Calculated properties

Formula	Symmetry	System	Method	Remark	Surface energy per unit area [J m⁻²]	experiment
(101) epsilon-TiH2 surface	I4/mmm	slab thickness = 10.2 Å	LDA (VWN)	doubtful: it includes the strain energy of another functional's geometry	1.76	-
Ag-Cu-Al compound AgCuAl3	P3m1	(11-20) face, slab thickness = 6.3 Å	SCAN	doubtful: it includes the strain energy of another functional's geometry	1.04	-
cobalt nickel silicide (Co2NiSi6)	P-3m1	(11-20) face, slab thickness = 3.8 Å	SevenNet-0 (machine-learned potential)	-	1.12	-
hafnium tungsten oxide (HfWO4)	P4/mmm	(101) face, slab thickness = 8.6 Å	PET-OMat-S (machine-learned potential)	-	1.06	-
(110) CsCl-type NiAl surface	-	slab thickness = 10.2 Å	DFT-PBE	-	1.59	-
(111) fluorite-type CoSi2 surface	-	slab thickness = 12.4 Å	DFT-r2SCAN	-	1.68	-
CoFe	Cmmm	(010) surface, 4.0 Å film	RPBE	doubtful: it includes the strain energy of another functional's geometry	2.23	-
barium strontium oxide (BaSrO2)	R-3m	(11-20) face, slab thickness = 7.6 Å	DFT-PBE	-	0.77	-
HfTi3N4	C2/m	(010) surface, 4.6 Å film	DFT-PBEsol	-	3.12	-
beta-Si3N4	P63/m	(0001) surface, 4.4 Å film	DFT (LDA)	doubtful: it includes the strain energy of another functional's geometry	3.22	Si3N4 (phase not stated): mean surface energy = 1.8 J/m² (clean powder surface)
SrMgSeTe	R3m	(11-20) surface, 6.5 Å film	DFT-PBE	-	0.48	-
Mg5Se2Te3	C2/m	(100) surface, 4.6 Å film	DFT-r2SCAN	-	0.31	-
copper manganese selenide (CuMnSe2)	R-3m	(11-20) face, slab thickness = 3.7 Å	DFT-PBE	-	0.21	-
hafnium titanium silicide (HfTiSi4)	Amm2	(010) face, slab thickness = 7.2 Å	DFT-PBE	-	1.92	-
Zn2SO	Cm	(010) surface, 15.6 Å film	PET-OMat-S+D3(BJ) (machine-learned potential)	-	0.71	-
cadmium telluride (CdTe)	-	(110) face, slab thickness = 9.4 Å	PBEsol+D3(BJ)	doubtful: it includes the strain energy of another functional's geometry	0.48	-
(110) B2 MgY surface	Pm-3m	slab thickness = 16.1 Å	SevenNet-0 (machine-learned potential)	-	0.63	-
aluminum antimonide (AlSb)	-	(110) face, slab thickness = 11.0 Å	DFT-r2SCAN	-	0.66	-
(11-20) Ge3C surface	P3m1	slab thickness = 5.3 Å	PET-OMAD-S (machine-learned potential)	-	0.69	-
(001) B20 CrSi surface	-	slab thickness = 6.9 Å	DFT-PBE	doubtful	2.11	-
(11-20) rhombohedral Al4C3 surface	R-3m	slab thickness = 8.3 Å	r2SCAN+D4	doubtful: it includes the strain energy of another functional's geometry	2.21	-
calcium boride (CaB6)	Pm-3m	(110) face, slab thickness = 5.9 Å	DFT-r2SCAN	-	3.05	-
(100) PdNiGeSi surface	Pmn21	slab thickness = 3.4 Å	SevenNet-0 (machine-learned potential)	-	0.92	-
Ti-W compound TiW4	R-3m	(0001) face, slab thickness = 9.2 Å	DFT-PBEsol	doubtful: it includes the strain energy of another functional's geometry	3.51	-
MgZn2S3	R3m	(11-20) surface, 7.7 Å film	r2SCAN+rVV10	doubtful: it includes the strain energy of another functional's geometry	0.65	-
titanium niobium germanide (TiNbGe4)	F222	(110) face, slab thickness = 6.5 Å	DFT (LDA)	doubtful: it includes the strain energy of another functional's geometry	1.69	-
rock-salt HfC	Fm-3m	(001) surface, 11.4 Å film	PET-OMAD-S (machine-learned potential)	-	1.91	HfC (phase not stated): mean surface energy = 2.13 J/m² (1723 K, multiphase equilibrium)
silver copper aluminum oxide (AgCuAl2O4)	P-6m2	(11-20) face, slab thickness = 4.4 Å	vdW-DF-cx	-	1.88	-
gallium aluminum nitride (GaAlN2)	Pmc21	(010) face, slab thickness = 5.4 Å	DFT-PBE	doubtful: it includes the strain energy of another functional's geometry	1.71	-
hafnium titanium nitride (HfTiN)	Pmn21	(100) face, slab thickness = 4.7 Å	PET-OMAD-S (machine-learned potential)	-	2.44	-
(111) L12 HfRh3 surface	-	slab thickness = 9.1 Å	DFT-PBE	-	2.10	-
Ti-Ag-Cu compound Ti4AgCu	P4/mmm	(110) face, slab thickness = 6.2 Å	MACE-MPA-0 (machine-learned potential)	-	1.60	-